Computed values

tetragonal Y2MgRu5B2 (P4/mbm, tetragonal) by r2SCAN => volume-specific absorption cross-section σ_abs/V of a small sphere in H₂O (400–700 nm) 19 μm²/μm³, volume-specific absorption cross-section σ_abs/V of a small sphere in H₂O (700–1350 nm) 5.2 μm²/μm³
AgCrTiS4 (P1) by r2SCAN => shortest Ti–S bond length 2.34 Å, shortest Ag–S bond length 2.38 Å, shortest Cr–S bond length 2.38 Å
Au3AsS3 (R3c) by HSE06 => calculated VBM–CBM gap 2.34 eV
orthorhombic Rb5OIBr2 (Immm, orthorhombic) by r²SCAN+rVV10 => formation energy from the elements -1.65 eV atom⁻¹
rhombohedral Li4Y3USe8 (R-3m, rhombohedral) by r2SCAN => average volume per atom 23.6 Å^3/atom
MgVTeO6 (P-31c) by HSE06 => calculated VBM–CBM gap 2.71 eV
ZrNiIrIn (F-43m) by r2SCAN => absorptance averaged over the solar spectrum in the opaque limit 48 %, luminous transmittance of a 10 nm thick film 30 %, average interband dielectric loss factor ε″ over the 800–2500 nm band 50
orthorhombic Pb4Sn2Ta2O13 (Imm2, orthorhombic) by r2SCAN => effective electron mass in the a direction 0.33 m0, electron m* (∥ b) 0.37 m0, effective mass of electrons along the crystallographic c axis 0.38 m0
tetragonal Y2Ni3CuSn4 (P-4m2, tetragonal) by r2SCAN => average interband dielectric loss factor ε″ over the 800–2500 nm band 23
orthorhombic Tl4AtBr3 (Cmmm, orthorhombic) by r²SCAN+rVV10 => m_e* 0.34 m0
monoclinic Y3Ni2Sn4 (C2/m, monoclinic) by r2SCAN => wavelength of the reflectance dip 630 nm, minimum reflectance of the dip 44 %
monoclinic Ca2NiGa3 (Cm, monoclinic) by r2SCAN => bulk modulus B 60 GPa
La6PdAu (I4/mmm) by r2SCAN => Drude plasma frequency 3.20 eV, rms band velocity at the Fermi level 3.17 ×10⁵ m/s, product of electrical resistivity ρ and carrier mean free path λ 16.6 ×10⁻¹⁶ Ω m², min. plasma freq. 2.90 eV, max. plasma freq. 3.35 eV, ρλ product along the best axis 15.6 ×10⁻¹⁶ Ω m²
monoclinic GdScGe2O7 (C2, monoclinic) by r2SCAN => n-type DOS effective mass 0.31 m0, conduction band effective density of states N_c at 300 K 4.4e+18 cm^-3, gap to the next-higher conduction band in the same spin channel 0.36 eV, ΔE from CBM to opposite-spin CBM 0.07 eV, effective mass of holes 3.0 m0, hole DOS effective mass 3.5 m0
hexagonal YPt3Zn2 (P63/mmc, hexagonal) by r2SCAN => energy width ΔE of the hyperbolic window 0.00 eV, average interband dielectric loss factor ε″ over the 800–2500 nm band 43
orthorhombic Zr2O (Pnnm, orthorhombic) by r2SCAN => magnitude of C_Q(O) 0.721 MHz, highest O NQR frequency 0.193 MHz
rhombohedral Sc8Te4Se3S (R-3m, rhombohedral) by HSE06 => calculated fundamental gap including spin–orbit effects 0.00 eV
CuMgO2 (I41/amd) by r²SCAN+U => 3d orbital population per Cu atom (occupied states) 9.2, occupied Cu 3d band center relative to the valence band maximum -3.50 eV, 2p orbital population per O atom (occupied states) 5.4, occupied O 2p band center relative to the valence band maximum -2.80 eV
tetragonal CaZrCo4P4 (P4/mmm, tetragonal) by r2SCAN => volume-specific absorption cross-section σ_abs/V of a small sphere in H₂O (400–700 nm) 16 μm²/μm³, volume-specific absorption cross-section σ_abs/V of a small sphere in H₂O (700–1350 nm) 5.9 μm²/μm³
rhombohedral Y6Se3S2 (R-3m, rhombohedral) by r²SCAN+rVV10 => bare intraband plasma frequency ħω_p 2.50 eV, minimum unscreened ħω_p over polarizations 1.76 eV, first (lowest) plasmon energy 17.09 eV, −ε′/ε″ (633 nm) 1.2, absorptance averaged over the solar spectrum in the opaque limit 39 %, luminous transmittance of a 10 nm thick film 63 %
rhombohedral Cs3Y3HfS8 (R-3m, rhombohedral) by r²SCAN+rVV10 => n-type DOS effective mass 0.56 m0, conduction band effective density of states N_c at 300 K 1.1e+19 cm^-3, splitting between the lowest and second-lowest conduction bands 0.33 eV, effective mass of holes 0.92 m0, hole DOS effective mass 2.2 m0, 300 K effective density of valence-band states N_V 8e+19 cm^-3
monoclinic LiAg2ScF6 (P21/c, monoclinic) by r²SCAN shifted to the HSE06 gap => direct absorption edge (α = 1 μm⁻¹) 5.21 eV, calculated absorption onset energy minus bandgap 0.74 eV, direct absorption edge (α = 10 μm⁻¹) 7.03 eV, coefficient of direct absorption for 589 nm light 0.00 per μm, η_max of an ideal 0.5 μm thick solar cell (direct transitions only) 0.0 %
rhombohedral Y2MgSnO6 (R3, rhombohedral) by r²SCAN shifted to the HSE06 gap => direct absorption edge (α = 1 μm⁻¹) 5.59 eV, calculated absorption onset energy minus bandgap 0.16 eV, direct absorption edge (α = 10 μm⁻¹) 6.08 eV, coefficient of direct absorption for 589 nm light 0.00 per μm, η_max of an ideal 0.5 μm thick solar cell (direct transitions only) 0.0 %
orthorhombic Sr3ZnAl (Cmcm, orthorhombic) by r²SCAN+rVV10 => ε_1 at 633 nm -7.4, imaginary permittivity ε″ at 633 nm 9.4